[LDA] AgCuAl (I4mm): average DOS within approximately ±0.2 eV of the Fermi level = 0.231 states/eV per atom, Fermi velocity averaged over the Fermi surface = 10.83 10⁵ m/s
[r2SCAN+SOC] NbPt2 (Immm), indium substituting for niobium (In_{Nb}), 1 in 9: average DOS within approximately ±0.4 eV of the Fermi level = 0.577 states/eV per atom
[r2SCAN] WTiSi2 (100) surface (Pmn21), 6.0 Å film: γ_surf = 1.94 J/m^2
[HSE06] La2STe2 (100) surface (Cmc21), 9.0 Å film: calculated Eg (direct) = 1.843 eV
[r2SCAN+rVV10] Ni5Si2 (Cccm), (010) surface, 11.0 Å film: γ_surf = 2.62 J/m^2
[CHGNet 0.3.0+D3(BJ) (machine-learned potential)] InAl3PAs3 (P3m1): volume = 23.1 A^3/atom
[r2SCAN] ordered GaP0.5As0.5 (P4/mmm): average DOS within approximately ±0.4 eV of the Fermi level = 0.476 states/eV per atom, shear modulus (VRH average) = 30.34 GPa, Young's modulus E in the Hill approximation = 81.72 GPa, elastic stiffness constant C11 = 123.6 GPa, elastic stiffness constant C12 = 79.38 GPa, elastic stiffness constant C13 = 58.18 GPa
[r2SCAN] TaCo2Al (Fm-3m), Nb substituting for Al, 1 in 8: average DOS within approximately ±0.4 eV of the Fermi level = 0.281 states/eV per atom, spin polarization ratio near the Fermi energy = 95.73 %, total spin magnetic moment of the cell = 18 Bohr magnetons, largest on-site spin moment = 1.346 Bohr magnetons
[r2SCAN] Ti6PdBi (Pm-3), antimony substituting for bismuth (Sb_{Bi}), 1 in 4: average DOS within approximately ±0.4 eV of the Fermi level = 1.032 states/eV per atom
[LDA] U2SbN2 (101) surface (I4/mmm), 10.9 Å film: average DOS within approximately ±0.2 eV of the Fermi level = 1.894 states/eV per atom, spin polarization ratio near the Fermi energy = 96.34 %, largest on-site spin moment = 1.211 Bohr magnetons
[r2SCAN+rVV10] CsScS2 (11-20) surface (P63/mmc), 5.7 Å film: IP = 4.07 eV
[r2SCAN] CuHg2AlTe4 (Pmn21), tin substituting for aluminum (Sn_{Al}), 1 in 4 (remark: doubtful): energy of substitution = 1.50 eV
[PBEsol+SOC] WTi2S6 (P-31m): calculated energy band gap = 0.00 eV
[HSE06] ZrPdIn2, (001) slab, about 10 Å thick (on the ordered crystal's own axes): calculated energy band gap = 0.00 eV
[HSE03] ZrTi4Ir (100) surface (C2/m), 8.1 Å film: average DOS within approximately ±0.2 eV of the Fermi level = 0.783 states/eV per atom
[MS-PBEl] Y4Cd2MgZnAs4O4 (I-42m): conduction-band effective mass = 1.09 m_0
[SCAN+rVV10] TiHf2NbO8 (Pmm2): average DOS within approximately ±0.4 eV of the Fermi level = 0.133 states/eV per atom
[HSE06] Zr3RhCu2Al3 (P31m), neutral zirconium-site vacancy (V_{Zr}), 27-atom cell: average DOS within approximately ±0.4 eV of the Fermi level = 0.554 states/eV per atom
[HSE06] Li6Nb2PO6 (P1), close pair (remark: doubtful): calculated maximum bandgap in the neighbourhood of the Fermi energy = 1.476 eV
[r2SCAN] MoVTe4 (Cm), freestanding sheet, 1 layer (remark: doubtful: it includes the strain energy of another functional's geometry): formation energy = -0.29 eV atom⁻¹
[HSE06] BeZnSiGeAs4 (I-4): formation energy = -0.27 eV atom⁻¹
[LDA] In3Al3P4As2 (P3m1): calculated maximum bandgap in the neighbourhood of the Fermi energy = 0.765 eV, calculated highest occupied to lowest unoccupied eigenvalue gap = 0.765 eV
[PBEsol] In3Al2P4As (Imm2): unit-cell parameter a = 4.060 angstrom, unit-cell parameter b = 4.070 angstrom, lattice parameter c = 28.74 angstrom, theoretical density = 4.176 g/cm³, average nearest-neighbor distance ⟨dNN⟩ = 2.456 angstrom, minimum atomic pair distance r_min = 2.395 angstrom
[r2SCAN] Co4PdPt4Ni4 (I4/m): average DOS within approximately ±0.4 eV of the Fermi level = 0.835 states/eV per atom, spin polarization ratio near the Fermi energy = -65.18 %, largest on-site spin moment = 2.075 Bohr magnetons
[r2SCAN] TiGaF6 (R-3), neutral titanium-site vacancy (V_{Ti}), 32-atom cell, from the pure elements (remark: doubtful: the reference from which the result counts may be unsound): formation energy = 6.88 eV
[HSE06] InGeI3 (110) surface (Cmcm), 4.1 Å film (remark: doubtful: the cell's symmetry or starting geometry may have kept it from a lower structure): calculated energy band gap = 1.77 eV
[r2SCAN+rVV10] Nb2Mo2S3Se5 (P3m1), As substituting for Se (site 2 of 5), 1 in 15: average DOS within approximately ±0.4 eV of the Fermi level = 0.548 states/eV per atom
[HISS] Au3Ag6In2, (001) slab, about 10 Å thick (on the ordered crystal's own axes), with Cu for the outermost Ag (remark: doubtful): average DOS within approximately ±0.2 eV of the Fermi level = 0.248 states/eV per atom
[rVV10] CdMn2Br6 (P-31m), freestanding sheet, 1 layer: largest on-site spin moment = 4.524 Bohr magnetons
[r2SCAN] ordered ScTe0.5Se0.5 (11-20) surface (P-6m2), 3.9 Å film: work function = 3.72 eV
[r2SCAN+D3(BJ)] As2OSe2 (C2/m): volume = 20.8 A^3/atom
[PET-MAD-S 1.6 (machine-learned potential)] Rh3Ga (I4/mmm), (100) surface, 3.8 Å film: γ_surf = 2.19 J/m^2